| Crystal | System | Functional | Hydrostatic strain-induced shift in formation energy for charge state q = 0 at ΔV/V = -1.5% [meV] | Hydrostatic strain-induced shift in formation energy for charge state q = 0 at ΔV/V = +1.5% [meV] | Formation energy shift for q = 0 under -2% in-plane biaxial strain on (001), energetically preferred orientation [meV] | Formation energy shift for q = 0 under +2% in-plane biaxial strain on (001), energetically preferred orientation [meV] | Formation enthalpy change of the defect in charge state 0 with uniaxial loading along [110] to -1% strain, preferred orientation [meV] | Formation enthalpy change of the defect in charge state 0 with uniaxial loading along [110] to +1% strain, preferred orientation [meV] |
|---|---|---|---|---|---|---|---|---|
| Si | nearest-neighbor B_Si–N_Si pair, lowest-energy configuration for each charge state | DFT-HSE06 | -276 | 262 | -491 | 415 | -181 | 25 |